compound & case & functional & remark & result \\
\hline
gaseous PbMe4 & name: tetramethyllead & ωB97M-V//ωB97X-D3(BJ) & - & C 2p character of the orbital vacated on vertical ionization 68 %; Pb 6p character of the orbital vacated on vertical ionization 19 %; H 1s character of the orbital vacated on vertical ionization 7 %; RMS radius of the orbital vacated by vertical ionization 2.0 Å \\
gaseous InH2Et & name: ethyldihydridoindium & ωB97M-V//ωB97X-D3(BJ) & - & C 2p character of the orbital vacated on vertical ionization 54 %; H 1s character of the orbital vacated on vertical ionization 25 %; In 5p character of the orbital vacated on vertical ionization 15 %; RMS radius of the orbital vacated by vertical ionization 1.9 Å \\
gaseous ZrCl3(acac) & name: (acetylacetonato)trichlorozirconium & ωB97M-V//ωB97X-D3(BJ) & - & C 2p character of the orbital vacated on vertical ionization 61 %; O 2p character of the orbital vacated on vertical ionization 29 %; Cl 3p character of the orbital vacated on vertical ionization 4 %; RMS radius of the orbital vacated by vertical ionization 1.9 Å \\
gaseous Ir(EtCp)(CO) & name: carbonyl(ethylcyclopentadienyl)iridium & ωB97M-V//ωB97X-D3(BJ) & a ground state's spin is unsure & C 2p character of the orbital vacated on vertical ionization 34 %; Ir 5d character of the orbital vacated on vertical ionization 32 %; Ir 6s character of the orbital vacated on vertical ionization 26 %; proportion of the orbital vacated on vertical ionisation lying outside the occupied shells of the free atoms 4 %; RMS radius of the orbital vacated by vertical ionization 1.9 Å \\
gaseous C2H4 & name: ethylene & ωB97M-V//ωB97X-D3(BJ) & - & C 2p character of the orbital vacated on vertical ionization 96 %; RMS radius of the orbital vacated by vertical ionization 1.2 Å \\
gaseous AlHMe2 & name: hydridodimethylaluminium (DMAH) & ωB97M-V//ωB97X-D3(BJ) & - & C 2p character of the orbital vacated on vertical ionization 78 %; Al 3p character of the orbital vacated on vertical ionization 9 %; H 1s character of the orbital vacated on vertical ionization 6 %; C 2s character of the orbital vacated on vertical ionization 4 %; RMS radius of the orbital vacated by vertical ionization 1.9 Å \\
gaseous PhEt & name: ethylbenzene & ωB97M-V//ωB97X-D3(BJ) & - & C 2p character of the orbital vacated on vertical ionization 96 %; RMS radius of the orbital vacated by vertical ionization 1.9 Å \\
gaseous TaMe5 & name: pentamethyltantalum & ωB97M-V//ωB97X-D3(BJ) & - & C 2p character of the orbital vacated on vertical ionization 68 %; Ta 5d character of the orbital vacated on vertical ionization 19 %; H 1s character of the orbital vacated on vertical ionization 6 %; C 2s character of the orbital vacated on vertical ionization 5 %; RMS radius of the orbital vacated by vertical ionization 2.0 Å \\
gaseous CS & name: carbon monosulfide & ωB97M-V//ωB97X-D3(BJ) & - & C 2p character of the orbital vacated on vertical ionization 48 %; C 2s character of the orbital vacated on vertical ionization 35 %; S 3p character of the orbital vacated on vertical ionization 11 %; proportion of the orbital vacated on vertical ionisation lying outside the occupied shells of the free atoms 5 %; RMS radius of the orbital vacated by vertical ionization 1.2 Å \\
gaseous CH2FCF2 & name: 1,1,2-trifluoroethyl radical & ωB97M-V//ωB97X-D3(BJ) & - & C 2p character of the orbital vacated on vertical ionization 56 %; F 2p character of the orbital vacated on vertical ionization 30 %; C 2s character of the orbital vacated on vertical ionization 8 %; proportion of the orbital vacated on vertical ionisation lying outside the occupied shells of the free atoms 6 %; RMS radius of the orbital vacated by vertical ionization 1.3 Å \\
gaseous 4-MeC6H4NH2 & name: 4-methylaniline & ωB97M-V//ωB97X-D3(BJ) & - & C 2p character of the orbital vacated on vertical ionization 70 %; N 2p character of the orbital vacated on vertical ionization 25 %; RMS radius of the orbital vacated by vertical ionization 2.1 Å \\
gaseous IMe & name: 1,3-dimethylimidazol-2-ylidene & ωB97M-V//ωB97X-D3(BJ) & - & C 2p character of the orbital vacated on vertical ionization 64 %; C 2s character of the orbital vacated on vertical ionization 29 %; RMS radius of the orbital vacated by vertical ionization 1.3 Å \\
gaseous CrO2HEt & name: ethylhydridodioxochromium & ωB97M-V//ωB97X-D3(BJ) & - & C 2p character of the orbital vacated on vertical ionization 49 %; Cr 3d character of the orbital vacated on vertical ionization 25 %; O 2p character of the orbital vacated on vertical ionization 15 %; H 1s character of the orbital vacated on vertical ionization 7 %; RMS radius of the orbital vacated by vertical ionization 1.6 Å \\
gaseous InMe3(NHMe2) & name: (dimethylamine)trimethylindium & ωB97M-V//ωB97X-D3(BJ) & - & C 2p character of the orbital vacated on vertical ionization 76 %; In 5p character of the orbital vacated on vertical ionization 11 %; H 1s character of the orbital vacated on vertical ionization 5 %; C 2s character of the orbital vacated on vertical ionization 5 %; RMS radius of the orbital vacated by vertical ionization 2.1 Å \\
gaseous Si(CH2tBu)(OMe)3 & name: trimethoxy(neopentyl)silane & ωB97M-V//ωB97X-D3(BJ) & - & C 2p character of the orbital vacated on vertical ionization 46 %; O 2p character of the orbital vacated on vertical ionization 37 %; H 1s character of the orbital vacated on vertical ionization 10 %; RMS radius of the orbital vacated by vertical ionization 2.3 Å \\
gaseous Ge(CH2Ph)Cl3 & name: (benzyl)trichlorogermane & ωB97M-V//ωB97X-D3(BJ) & - & C 2p character of the orbital vacated on vertical ionization 90 %; RMS radius of the orbital vacated by vertical ionization 2.2 Å \\